Computed values

| Crystal | Symmetry | System | Method | Remark | Result |
|---|---|---|---|---|---|
| perovskite-type SrHfO$_{3}$ co-doped on the Hf sublattice with 1 Mg and 1 W per 8 formula units | - | most favorable arrangement found, cell and ions relaxed, space group P-1, referred to pseudo-cubic axes a ≤ b ≤ c | GGA-PBEsol | not checked against measurements | lattice constant a 4.043 Å; lattice constant b 4.046 Å; lattice constant c 4.053 Å; volume per formula unit 66.29 Å³; mean bond angle at the anions that join octahedra 158.1 degrees; largest deviation of a cell angle from 90° 0.3 degrees |
| amorphous In-Ga-O with In:Ga = 3:1 | - | H atom (of a hydroxyl; nearest O at 1.022 and 1.49 Å; its O has In at 2.18 Å (which has 6 O), In at 2.20 Å (6 O), In at 2.24 Å (6 O)) at interstitial H (charge +1; as a hydroxyl; nearest metals In at 2.4 Å, In at 2.4 Å, In at 2.8 Å, In at 2.9 Å and In at 2.9 Å) | r²SCAN | such values missed their lab check, which had only other elements; a learned potential made the glass | quadrupole coupling C_Q of ²H 0.144 MHz; field-gradient asymmetry η 0.16 |
| bare α-Al2O3(1-102) | - | O atom (in C2H3O2; bonded to C, and to Al of the surface; accepting an H bond from O; one of 2 alike) of reacted acetic acid (split into C2H3O2 (on Al) and H (on O)), coverage 0.82 per nm² | r2SCAN ΔSCF on r2SCAN+rVV10 geometries | other products may be lower | core-level O 1s binding energy (from the vacuum level of the adsorbate-free surface, calibrated to one measured line) 537.76 eV; core-level O 1s binding-energy shift (relative to the substrate's own line) 1.74 eV; initial-state part of the O 1s shift (relative to the substrate's own line) 1.18 eV; final-state (screening) part of the O 1s shift (relative to the substrate's own line) 0.56 eV |
| amorphous SiO$_{2}$ surface with 4.1 OH groups per nm² | - | band of the C-H stretch of CH bonded to two C and Ru (4 modes per cell) at the reacting site before the step O-H* + O-Ru(EtCp)* → (O)2Ru* + EtCpH (earlier: Ru(EtCp)(dmpd) binds at O-H and loses dmpd as Hdmpd; dmpd = 2,4-dimethylpentadienyl), slab model with a cell area of 1.5 nm² | rev-vdW-DF2 | not checked against measurements; one small patch, and a learned potential made the glass | infrared intensity (per cell, field normal to the surface) 5.3 km/mol |
| bare monoclinic HfO2(-111) | - | N atom (bonded to 2 C and Zr, and to Hf of the surface; N-C 1.46 to 1.47 Å, N-Zr 2.30 Å, N-surface Hf 2.30 Å) of intact adsorbed ZrCp(NMe2)3, coverage 0.76 per nm² | r2SCAN ΔSCF on r2SCAN+rVV10 geometries | not checked against measurements | core-level N 1s binding-energy shift (relative to N bonded to 2 C and Zr in gaseous ZrCp(NMe2)3, a mean over 3 such atoms) 0.10 eV; initial-state part of the N 1s shift (relative to N bonded to 2 C and Zr in gaseous ZrCp(NMe2)3, a mean over 3 such atoms) 1.07 eV; final-state (screening) part of the N 1s shift (relative to N bonded to 2 C and Zr in gaseous ZrCp(NMe2)3, a mean over 3 such atoms) -0.97 eV |
| the reaction Ni(iPr-amd)2* → Ni(CH3CH(CH3)NC(CH3)NC(CH3)CH3)(iPr-amd)* + H* on Al-terminated Ni2Al3(10-11) | - | iPr-amd: N,N'-diisopropylacetamidinate | rev-vdW-DF2 | this method missed its lab check; the barrier may be far too high, as the path may not begin at the reactant's lowest pose | activation barrier from the adsorbed reactant 1.53 eV; energy of the transition state relative to the gas-phase reactant -3.66 eV |
| Al-terminated θ-CuAl2(110) / 3 atomic planes of N-terminated rock-salt TiN(111) / Al-terminated θ-CuAl2(110) junction | - | films in order from the bottom, supercell of 7/19/7 surface cells, strained ≤ 1.8% to match, close-packed rows of each film at 10° then 10° to those of the film below | r²SCAN | an idealized interface; a layer is distorted or partly rebuilt; a lower structure may exist | interlayer spacing (between the lower CuAl2 and the TiN) 0.92 Å; shortest Al-N distance (between the lower CuAl2 and the TiN) 1.85 Å; shortest Al-Ti distance (between the lower CuAl2 and the TiN) 2.69 Å; shortest Cu-N distance (between the lower CuAl2 and the TiN) 1.99 Å; shortest Cu-Ti distance (between the lower CuAl2 and the TiN) 2.99 Å |
| zinc-blende InP | F-43m | vacancy of P next to interstitial H, charge +1, spin 1/2, about Cs symmetry, nucleus: In with 3 P at 2.56 to 2.60 Å, with the most spin | PBEsol on HSE06 geometries | this charge is never the stable one | net spin on the atom (in its Voronoi cell) 0.348 electrons |
| Si | - | complex of a substitutional Zn impurity and a substitutional Se impurity, spin state with total moment 1 μB for defect charge +1 and 0 μB for defect charge 0 | HISS | such values missed their lab check | vertical emission energy if radiative (electron capture at charge +1) 1.08 eV; vertical photoionization energy (hole release from charge +1) 0.34 eV |
| gaseous BH(NMe2)2 | - | name: bis(dimethylamino)borane | binary-encounter-Bethe (BEB) theory on G0W0 levels//ωB97X-D3(BJ) | not checked against measurements | electron-impact ionization rate coefficient (Maxwellian electrons, kT = 2 eV) 5.7e-16 m³/s; electron-impact ionization rate coefficient (Maxwellian electrons, kT = 3 eV) 4.1e-15 m³/s; electron-impact ionization rate coefficient (Maxwellian electrons, kT = 5 eV) 2.5e-14 m³/s; electron-impact ionization rate coefficient (Maxwellian electrons, kT = 10 eV) 1.3e-13 m³/s |
| Hf(NEtMe)4 adsorbed on bare Ta(110) | - | coverage 0.81 per nm², intact | r2SCAN+rVV10 | - | net Bader charge on the adsorbate -0.69 e; work function change on adsorption -1.98 eV |
| amorphous In-Ga-O with In:Ga = 1:2 | - | O atom (bonded to 2 In and 2 Ga; 2.54 Å from the defect) at interstitial H (charge +1; as a hydroxyl; nearest metals Ga at 2.3 Å, In at 2.7 Å, Ga at 3.1 Å, In at 3.3 Å and Ga at 3.3 Å) | HSE06 on r2SCAN geometries | such values missed their lab check; a learned potential made the glass | quadrupole coupling C_Q of ¹⁷O -1.68 MHz |
| Mg_Ga–Hf_Ga defect pair at the (21-30) 180° domain wall in wurtzite GaN | - | kinked IDB*, kink spacing 2½ cells, migrating by kink motion, charge state 0, defect at fractional coordinates (0.333, 0.667, 0) and (-0.667, -0.333, 0) of the nonpolar parent cell, one defect per 87 Å² of wall | r2SCAN+rVV10 | - | shortest bond of Mg (at its best place at the wall) 1.99 Å; Bader charge of Mg (at its best place at the wall) 1.70 e; shortest bond of Hf (at its best place at the wall) 1.97 Å; Bader charge of Hf (at its best place at the wall) 2.33 e; shortest bond of Mg (in its preferred domain) 2.00 Å; Bader charge of Mg (in its preferred domain) 1.70 e |
| HCOOH* dissociating to CHOH* + O* on Ru(10-15) at 1.2 chd/nm² | - | 1.69 nm² cell, chd: 1,3-cyclohexadiene | optB88-vdW//rev-vdW-DF2 | not checked against measurements | reaction energy (each species adsorbed separately) -0.87 eV |
| m-ZrO$_{2}$ | - | Mo at the Zr position, charge -1, spin 3/2, about C1 symmetry, nucleus: O with 2 Zr at 2.04 to 2.08 Å and 1 Mo at 2.06 Å, 2.06 Å from the atom with the most spin | HSE06 | - | principal ¹⁷O hyperfine value (smallest in size) -0.62 MHz; principal ¹⁷O hyperfine value (middle in size) -2.32 MHz; principal ¹⁷O hyperfine value (largest in size) 3.91 MHz; core-polarization part of the isotropic ¹⁷O hyperfine coupling 1.17 MHz |
| AlCl4 adsorbate on NiAl(100), Al-terminated | - | - | rev-vdW-DF2 | this method missed its lab check; some starts fell apart, so it may be short-lived | formation energy (against Al(s), HCl(g) and H2(g)) -7.38 eV |
| amorphous Ga-Zn-O with Ga:Zn = 1:2 | - | O atom (bonded to 1 Ga and 2 Zn; 2.56 Å from the defect) at interstitial H (charge -1; as a hydroxyl; nearest metals Ga at 2.3 Å, Ga at 2.5 Å, Ga at 2.5 Å, Zn at 3.0 Å and Zn at 3.5 Å) | r²SCAN | not checked against measurements; a learned potential made the glass; metals trap two of the electrons, and in HSE06 such forms are almost never as stable as charge +1; without the cell's charged background, about 0.2 eV higher per unit of positive charge; with the core hole its sign may differ | initial-state O 1s binding-energy shift (relative to its element's mean in the defect-free film) -0.77 eV; initial-state O 1s binding-energy shift (relative to the same atom without the defect) -0.53 eV |
| O vacancy with added H near the amorphous SiO$_{2}$/amorphous InGaZnO$_{4}$ interface | - | 5.6 Å into the a-SiO$_{2}$ from interface 2 | HISS | one site in one model; shallow levels aren't counted; the passivant doesn't stay bonded at the defect | stable charge with the Fermi level at the VBM of amorphous InGaZnO4 3 e; stable charge with the Fermi level at the CBM of amorphous InGaZnO4 1 e |
| O* on Ni/Si-terminated NiSi(010) | - | b < a < c setting, O coverage 1.7 nm⁻², lowest-energy site | rev-vdW-DF2 | - | largest displacement of a host atom 0.34 Å; strain energy of the host lattice 0.27 eV |
| ordered Mg$_{0.125}$Zn$_{0.875}$Se | F-43m, No. 216 | Na at the Zn position, ordered alloy, 24g site, 4 Se neighbours at a mean 2.46 Å | r²SCAN | - | unpaired electrons (charge 0) 1; unpaired electrons (charge -1) 0.0 |
| fluorine interstitial (F_i) in amorphous Ga-Zn oxide with Ga:Zn = 2:1 | - | site where it relaxes to a fluoride ion in the -1 charge state, F coordinated to Zn (1.97 Å) and Ga (2.09 Å), Fermi level at the CBM, relative to ½F$_{2}$ | r²SCAN | a learned potential made the glass; not checked against measurements; one site in one model; includes a lasting rearrangement of the glass | formation energy (charge -1) -3.55 eV |
| bare TiN(100) | - | one impact of a neutral 50 eV Ar atom, incident along the normal, aimed at a point 0.1 Å from the highest atom, which is N, on a line that passes 0.10 Å from N at the top and 0.10 Å from Ti 2.2 Å below the top, slab at 0 K, at the moment of the greatest force on the projectile | r²SCAN | not checked against measurements; one trajectory, not a mean | potential energy (relative to the slab at rest and the projectile far away) 20.25 eV |
| Si4O5N2 on Si(001) | - | added F atom (bonded to 1 Si at 1.58 Å; 3.9 Å into the amorphous Si4O5N2 from the interface) at an O vacancy with added 2 F (charge 0; 1.5 Å into the amorphous Si4O5N2 from the interface) in a stack | HSE06 | one small model of the interface | intrinsic-atomic-orbital (IAO) charge of F (ground state) -0.54 e |
| beta-Ga$_{2}$O$_{3}$ | - | Sr at the Ga position, Ga site with O coordination number 6 and average bond distance 2.00 Å, supercell moment 1 μB for charge +2, 2 μB for charge +1 | r²SCAN | the same atoms are lower as another defect; the spin is unsure; may be a broken-symmetry spin state; one charge would lose its carrier to a band; from an extrapolated curve; such values missed their lab check | relaxation energy (charge +2, from the geometry of charge +1) 0.56 eV; Huang Rhys factor (charge +2, from the geometry of charge +1) 13 |